First-principles data

| crystal | system | method | remark | result |
|---|---|---|---|---|
| elementary step cyclo[CH₂CH₂CH₂CH₂CH₂CH]* → cyclo[CH₂CH₂CH₂CH₂CHCH]* + H* on the Cu(111) surface | - | rev-vdW-DF2 | not checked against measurements | reaction energy (each species adsorbed separately) -0.07 eV |
| reaction Ru(dmpd)* + O* → Ru* + CH3C(CH2)CHC(CH3)CH2O* on Ru(10-11) | dmpd: 2,4-dimethylpentadienyl | rev-vdW-DF2 | this method puts whole depositions too far uphill | reaction energy (each species adsorbed separately) 1.10 eV |
| surface decomposition of CH₃C(CH)CH₃* to CH₃C(C)CH₃* + H* on the Al termination of Al₃Ti(110) | - | RPBE//rev-vdW-DF2 | not checked against measurements | reaction energy (each species adsorbed separately) 0.36 eV |
| CH₂C(CH)CH(ads) → CHC(CH)CH(ads) + H(ads) on hexagonal MoSi₂(101̄1) (Si termination) | - | r2SCAN+rVV10//rev-vdW-DF2 | not checked against measurements | reaction energy (each species adsorbed separately) 0.04 eV |
| reaction NiO(dmap)* → Ni(dmap)* + O* on Ni(111) | dmap: 1-dimethylamino-2-propoxide | optB88-vdW//rev-vdW-DF2 | this method puts whole depositions too far uphill | reaction energy (each species adsorbed separately) 0.18 eV |
| the reaction cyclo[CH(SiI2)CHCHCHCH]* → (Cp)* + SiI2* on Si-terminated PtSi(011) (axes b < a < c) | - | RPBE//rev-vdW-DF2 | not checked against measurements | reaction energy (each species adsorbed separately) 0.19 eV |
| the reaction CH3CH2CH* → CH3CH2C* + H* on Si-terminated IrSi(011) (axes b < a < c) | - | RPBE//rev-vdW-DF2 | not checked against measurements | reaction energy (each species adsorbed separately) 0.46 eV |
| surface reaction SiH₃_ads → SiH₂_ads + H_ads on single-crystal Mo(110) | - | RPBE//rev-vdW-DF2 | not checked against measurements | reaction energy (each species adsorbed separately) -0.38 eV |
| step in which adsorbed CH₃CO and adsorbed O react to give adsorbed CH₂CO and adsorbed OH on W(110) | - | rev-vdW-DF2 | not checked against measurements | reaction energy (each species adsorbed separately) 1.06 eV |
| reaction H2* → 2 H* on Al/Ni-terminated NiAl(110) precovered with 12.8 Al per nm² | A = 0.94 nm² | rev-vdW-DF2 | not checked against measurements | reaction energy (each species adsorbed separately) -0.13 eV |
| reaction Ru(acac)2* → Ru(acac)* + acac* on Ru/Si-terminated CsCl-type RuSi(110) | acac: acetylacetonate | rev-vdW-DF2 | this method puts whole depositions too far uphill | reaction energy (each species adsorbed separately) 0.38 eV |
| step in which adsorbed CHCHCCCH₂CHC and adsorbed O react to give adsorbed CCHCH₂CCCHC and adsorbed OH on Ir(111) | - | r2SCAN+rVV10//rev-vdW-DF2 | not checked against measurements | reaction energy (each species adsorbed separately) 0.49 eV |
| amorphous HfO₂ with 6.7 OH per 100 Å² of surface | reaction O-H* + Hf(NMe2)4 → O-Hf(NMe2)3* + HNMe2 (Hf(NMe2)4 = tetrakis(dimethylamido)hafnium) at a full inhibitor layer of benzenethiol (bound by PhSH + OH* → C6H5S* + H2O; 4.2 per nm²), supercell area of 1.19 nm² | ωB97M-V//r2SCAN+rVV10 | not checked against measurements; a surface atom is drawn up, over an unknown barrier; one patch of a glass that a learned potential made; other bonds change too | reaction energy (from the separated reactants to the separated products) 0.57 eV |
| reaction Nb(cyclo[CCHCHCHCH])(Cp)* → Nb(Cp)* + cyclo[CCHCHCHCH]* on Si-terminated NbSi2(10-12) | - | RPBE//rev-vdW-DF2 | this method puts whole depositions too far uphill; the surface itself rearranges | reaction energy (each species adsorbed separately) -0.84 eV |
| amorphous SiO2 with 4.1 OH per nm² | reaction APTES → SiC9H23NO3(H)* (in which the surface's O-H bond parts, with what it took from the surface in brackets; APTES = (3-aminopropyl)triethoxysilane), 1.45 nm² cell | rev-vdW-DF2//r2SCAN+rVV10 | not checked against measurements; one patch of a glass that a learned potential made; the slab has a lower form | reaction energy (from the separated reactants to the adsorbed products) -1.92 eV |
| transfer of one hydrogen atom from adsorbed Mo(NH)F to the Mo/N-terminated β-Mo₂N(001) surface to leave adsorbed MoNF | - | RPBE//rev-vdW-DF2 | this method puts whole depositions too far uphill | reaction energy (each species adsorbed separately) 0.11 eV |
| reaction Al(C2H5)2(Cp)* → Al(C2H5)(Cp)* + C2H5* on Al-terminated RuAl(100) | - | optB88-vdW//rev-vdW-DF2 | this method puts whole depositions too far uphill | reaction energy (each species adsorbed separately) 0.09 eV |
| clean (001) surface of C54-type TiSi₂ | reaction Ru(EtCp)(NC4H4) → C11H12NRu* + H* (by C-H scission; Ru(EtCp)(NC4H4) = (ethylcyclopentadienyl)(pyrrolyl)ruthenium), supercell area of 1.57 nm² | rev-vdW-DF2//r2SCAN+rVV10 | not checked against measurements; its electronic state is in doubt; other bonds change too; the slab has a lower form | reaction energy (from the separated reactants to the adsorbed products) -3.62 eV |
| surface decomposition of SiH₂F* to SiHF* + H* on the Si termination of Mo₅Si₃(110) | - | RPBE//rev-vdW-DF2 | not checked against measurements | reaction energy (each species adsorbed separately) -0.01 eV |
| Langmuir–Hinshelwood step H₂* + Br* → HBr* + H* on Al/Sc-terminated Al₃Sc(111) | - | r2SCAN+rVV10//rev-vdW-DF2 | not checked against measurements | reaction energy (each species adsorbed separately) 1.30 eV |
| amorphous TiO₂ with 4.1 OH per 100 Å² of surface | reaction O-H* + Ru(tmm)(CO)3 → O-Ru(CO)3(tmm·H)* (Ru(tmm)(CO)3 = tricarbonyl(trimethylenemethane)ruthenium) at a full inhibitor layer of pyridine (bound by pyridine + H* → C5H6N*; 1.4 per nm²), supercell area of 1.46 nm² | optB88-vdW//r2SCAN+rVV10 | not checked against measurements; one patch of a glass that a learned potential made; the reference layer relaxed to a lower form | reaction energy (from the separated reactants to the adsorbed products) -0.69 eV |
| bare β-Si3N4(0001) | etch step HF(g) → F (on 1 Si) + H (on 1 N) (HF splitting its H-F bond, starting over Si and N), 1.50 nm² cell | RPBE//r2SCAN+rVV10 | not checked against measurements; the surface is metastable, as it has a lower form | reaction energy (from the separated reactants to the product) -3.05 eV; energy of the same dissociation (from the separated reactants to its lowest product found, which may be bonded otherwise than in the equation) -3.51 eV |
| amorphous Al₂O₃ with 7.2 OH per 100 Å² of surface | reaction [C4H9O3P]H* + MoF6 → [C4H9O3P]MoF5* + HF at a full inhibitor layer of butylphosphonic acid (bound by BuPO3H2 + OH* → PC4H10O3* + H2O; 5.4 per nm²), less one molecule per cell,, supercell area of 1.11 nm² | optB88-vdW//r2SCAN+rVV10 | not checked against measurements; one patch of a glass that a learned potential made; the reference layer relaxed to a lower form; the slab has a lower form | reaction energy (from the separated reactants to the separated products) -0.66 eV |
| reaction Ni(CH2CHCH2)(Cp)* → Ni(CH2CHCH2)* + (Cp)* on Ni/Si-terminated NiSi(010) (axes b < a < c) | - | rev-vdW-DF2 | this method puts whole depositions too far uphill | reaction energy (each species adsorbed separately) -2.29 eV |